| formula | symmetry | case | theory | remark | result |
|---|---|---|---|---|---|
| transfer of one H atom from adsorbed cyclo[CH₂CHCHCHCHCH] to the Ru(0001) surface to leave adsorbed C₆H₆ | - | - | RPBE//rev-vdW-DF2 | not checked against measurements | reaction energy with each species adsorbed separately -0.48 eV |
| H interstitial in low-density amorphous InGaZnO₄ (4.75 g/cm³) | - | S2 (168-atom structural model) | r2SCAN + transition-state theory | a learned potential made the glass; the activation energy is too high, to judge by measurements | log₁₀(D / cm² s⁻¹) in charge state +1 at 100 °C -21.9; log₁₀(D / cm² s⁻¹) in charge state +1 at 200 °C -17.6; log₁₀(D / cm² s⁻¹) in charge state +1 at 300 °C -14.7; log₁₀(D / cm² s⁻¹) in charge state +1 at 400 °C -12.7 |
| silicon | Fd-3m | ordered alloy with Ti substituting for 1 of 16 Si atoms, neutral Si₁₅Ti supercell, space group F-43m | r²SCAN | - | average lattice parameter a referred to the host unit cell 5.493 Å; solute-induced change in volume ΔV per atom of titanium, referenced to the pure matrix 9.5 Å3 |
| ZrRuSi | P-62m | r2SCAN lattice parameters and atomic positions | r2SCAN + Boltzmann transport with a constant mean free path | not checked against measurements | Δρ_⊥/ρ_0 (orbital, averaged over three axes, Bλ = 100 T·nm) 1.8 %; Δρ_⊥/ρ_0 (orbital, averaged over three axes, Bλ = 1000 T·nm) 56 %; three-axis-averaged longitudinal orbital magnetoresistance at Bλ = 100 T·nm 0.67 %; three-axis-averaged longitudinal orbital magnetoresistance at Bλ = 1000 T·nm 13 % |
| SiO₂/Si₀.₇₅Ge₀.₂₅(110) strained to Si | - | Si atom (bonded to 1 O at 1.88 Å and 3 Si at 2.33 to 2.37 Å; 2.5 Å from the defect's centre; 0.7 Å into the Si0.75Ge0.25 from the interface) at interstitial H (charge +1; 1.3 Å into the amorphous SiO2 from the interface) in a stack | HSE06 | one small model of the interface | net charge on Si from ground-state IAO population analysis 0.34 e |
| one Co atom on free-standing graphene with a divacancy | - | - | RPBE on r2SCAN+rVV10 geometries | not checked against measurements; leaving the opening costs more; this method shows no barrier at that structure | barrier to cross the sheet from its most stable binding site -0.39 eV |
| amorphous multicomponent oxide with In, Ga and Zn cations in a mole ratio of 2:1:1 | - | Zn atom (bonded to 5 O; to 4 O without the defect; 3.45 Å from the defect) at interstitial H (charge -1; as a hydroxyl; nearest metals In at 2.7 Å, In at 2.8 Å, In at 2.9 Å, Ga at 2.9 Å and Ga at 2.9 Å) | HSE06 on r2SCAN geometries | such values missed their lab check; a learned potential made the glass; metals trap two of the electrons, and in HSE06 such forms are almost never as stable as charge +1; includes a lasting rearrangement of the glass | ⁶⁷Zn C_Q -22.6 MHz |
| monoclinic hafnium dioxide | - | oxygen vacancies, 3-fold O site, q = +2, 1e20 cm⁻³ defects, no phonon-carrier scattering, isotropic average | PBEsol (partly with r2SCAN force constants) + T-matrix and Boltzmann transport | the same calculation in r2SCAN missed its lab check on dopants that give free carriers; the defect's scattering is probably a little low; the host's anharmonic force constants fit less well than usual; a lower structure may have been missed; this charge state may not be the stable one | phonon heat conductivity at a temperature of 200 K 16.1 W/m-K; phonon heat conductivity at a temperature of 400 K 8.28 W/m-K; phonon heat conductivity at a temperature of 600 K 5.78 W/m-K |
| hydroxylated (101) surface of α-cristobalite SiO₂ with 4.9 single silanol groups nm⁻² | - | etch step (*O)2(*S)SiF + HCl(g) → (*O)(*S)SiClF + *OH (HCl breaking the Si-O back bond; S in place of one of the site's O neighbours), periodic surface cell, 1.63 nm² in area | transition-state theory on r2SCAN+rVV10 | this method missed its lab check on barriers | log10 of the reaction rate per free site (s⁻¹) from the gas at 1 Torr and 25 °C -18.6; log10 of the reaction rate per free site (s⁻¹) from the gas at 1 Torr and 250 °C -9.6; log10 of the reaction rate per free site (s⁻¹) from the gas at 1 Torr and 600 °C -4.7; log10 of the rate coefficient in s⁻¹ for crossing the activation barrier from the adsorbed state, 25 °C -13.8; log10 of the rate coefficient in s⁻¹ for crossing the activation barrier from the adsorbed state, 250 °C -2.7; log10 of the rate coefficient in s⁻¹ for crossing the activation barrier from the adsorbed state, 600 °C 3.2 |
| clean Cu(111) | - | reaction HfCp(NMe2)3 → C11H22HfN3* + H* (by C-H scission; HfCp(NMe2)3 = (cyclopentadienyl)tris(dimethylamido)hafnium) at a full inhibitor layer of 3-hexyne (bound by hexyne → C6H9* + ½ H2; 2.7 per nm²), less one molecule per cell,, 1.48 nm² of surface per supercell | r2SCAN+rVV10 | an unconfirmed saddle; the inhibitors move aside, over an unknown barrier | reacting C···H separation at the transition state 1.93 Å; reacting H···Cu separation at the transition state 1.70 Å; reacting C···Cu separation at the transition state 2.85 Å |
| SiH3 adsorbed on Si0.5Ge0.5(100)-(2×1), with one H on each dimer atom | - | coverage 0.82 per nm², intact | RPBE-D3//r2SCAN+rVV10 | not checked against measurements; one random arrangement of the alloy; at best metastable, as a reacted form is lower in r2SCAN+rVV10; a bond of the surface opens | binding energy to the surface (negative if bound) -0.96 eV |
| InCl₃ adsorbed on the clean Mo(110) surface | - | coverage 0.89 per nm², reacted: split into In (on Mo) and 3 × Cl (on Mo), 3 In-Cl bonds opened | r2SCAN+rVV10 | - | shortest In(adsorbate)-Mo(surface) bond length 2.79 Å; shortest Cl(adsorbate)-Mo(surface) bond length 2.50 Å |
| an adlayer of BH on Ni(111) | - | 0.85 nm² cell | rev-vdW-DF2 | the surface itself rearranges; at best metastable in rev-vdW-DF2 | work function at an adsorbate density of 23.6 nm⁻² 4.19 eV; mean net charge per adsorbate from Bader analysis, coverage 23.6 per nm² 0.01 e |
| Al₂O₃ (amorphous) | - | reaction Al-O + HBr → Al-Br + H-O of one molecule with one Al-O bond, for one representative 1.79 Å Al–O bond, attacked Al coordinated by 4 O, leaving O by 3 Al, at 125° and 134° to the breaking bond | r2SCAN+rVV10 | a learned potential made the glass; other bonds change too; the molecule falls apart with no barrier | ZPE-corrected minus uncorrected reaction energy (both measured from the free gas and the empty glass) 0.18 eV |
| amorphous SiC:H dielectric whose H atomic fraction is 42% (represented by Si₄₀C₄₄H₆₀) | - | one Kr atom, at the bottleneck of one simulation cell, centered 1.53 Å from the nearest atom of the unperturbed glass, shortest guest–host contact Kr···H 2.46 Å | r2SCAN+rVV10 | not checked against measurements; the glass is a bond-switching model | overall permeation barrier along the optimal minimum-energy path (MEP) through the glass, referenced to the isolated gas species 1.66 eV; overall diffusion barrier along the optimal minimum-energy path (MEP) through the glass, referenced to the lowest-energy site 1.74 eV; zero-point energy correction to the permeation barrier 0.02 eV |
| the transition state of the gas-phase abstraction NbI5 + CH3 → NbI4 + CH3I | - | doublet path | ωB97X-D3(BJ) | - | breaking niobium–iodine bond distance 2.62 Å; Mayer bond order (MBO) of the Nb–I bond being broken 1.31; length of the forming C–I bond 3.07 Å; Mayer bond order (MBO) of the C–I bond being formed 0.13 |
| zinc-blende cadmium telluride | F-43m | platinum at the cadmium position | r2SCAN+rVV10 with HSE06 band edges | a further charge may be stable | upper limit of the stable charge-state range 1 e; lowest thermodynamically stable charge state -1 e |
| free-standing TiO₂ in the rutile structure (P42/mnm, (110) slab, thickness = 4 cation layers) | - | (2×1) cell, 5 H₂O(ads)/38 Å² on each side | r2SCAN+rVV10 | the same calculation in HSE06 missed its lab check; some molecules are loosely bound and turn easily; sensitive to the arrangement of H; the k-mesh can miss a band edge | bulk-referenced ionization potential (average of the two surfaces) 6.64 eV |
| amorphous HfO₂ sandwiched between TiN(001) electrodes with 5.2 additional O atoms/nm² | - | added B atom (bonded to 3 O at 1.36 to 1.42 Å; 2.4 Å into the amorphous HfO2 from the electrode's outer plane) at interstitial B (2.4 Å into the amorphous HfO2 from the electrode's outer plane) in a stack | r2SCAN ΔSCF | atoms' shifts narrowly missed their lab check; one small model of the interface; the stack has a lower, rebuilt form; includes a wider rearrangement of the stack; the oxide's binding energies are probably too high | BE(B 1s) from the Fermi level after calibration against a single measured line 192.15 eV |
| aqueous reaction HF + H2F2O2Si2 (SMILES F[Si]1(F)O[SiH2]O1) → SiF3(OSiH2OH) | - | un-ionized molecules at 1 M in pure water, without explicit solvation | PBE0-D3(BJ)/SMD//B3LYP-D4 | checked against only a few measurements; the continuum hydrates HF too weakly | ΔG of reaction (25 °C) -125.5 kJ/mol |
| H2O adsorbed on hydroxylated bixbyite Y2O3(111), with 3.1 bridging OH per nm² | - | coverage 0.52 per nm², reacted: split into OH (on Y) and H (on O), 1 O-H bond opened | RPBE-D3//r2SCAN+rVV10 | not checked against measurements; other products may be lower | E_ads for reactive adsorption from the gas phase (negative if exothermic) -0.84 eV |
| the gas-phase dissociation ZnO⁻ → Zn + O⁻ | - | - | ωB97M-V//ωB97X-D3(BJ) | not checked against measurements | D(0 K) 1.88 eV |
| gas-phase dissociative ionization e⁻ + LaCl3(NHMe2) → LaCl2(NHMe2) + Cl⁺ + 2 e⁻ | - | - | ωB97M-V//ωB97X-D3(BJ) | not checked against measurements | thermochemical threshold E_th(0 K) 18.74 eV |
| amorphous multicomponent oxide with In, Ga and Zn cations in a mole ratio of 1:1:4 | - | In atom (bonded to 6 O at 2.12 to 2.51 Å), defect-free quenched configuration #2 | r²SCAN | such values missed their lab check, which had only other elements; a learned potential made the glass | ¹¹⁵In NQCC (C_Q) 256 MHz; quadrupolar asymmetry parameter η_Q 0.38 |